first transition state in the aqueous oxidation of the Si-C bond of Si(OH)3-CH3 (a cluster model of a low-k organosilicate) by H2SO5, 3 further explicit waters, etchant at 1 mol/L, its parts already together, multistep oxidation; at this point: Si-O forms and 2 H transfers by ωB97M-V/SMD//B3LYP-D4 => Si-C Wiberg bond order (bond to the leaving group) 0.81, intrinsic atomic orbital charge on the central Si 1.78 e, intrinsic atomic orbital charge on the leaving C -0.92 e, Si-O Wiberg bond order (forming bond) 0.32
the first transition state in the aqueous cleavage of the Si-C bond of Si(OH)3-CH2SiH3 (a cluster model of SiC or SiCO) by HF with H3O⁺, 3 further explicit waters, etchant at 1 mol/L, its parts already together, dissociative path; at this point: H transfer by ωB97M-V/SMD//B3LYP-D4 => Si-C Wiberg bond order (bond to the leaving group) 0.54, intrinsic atomic orbital charge on the central Si 1.91 e, intrinsic atomic orbital charge on the leaving C -1.13 e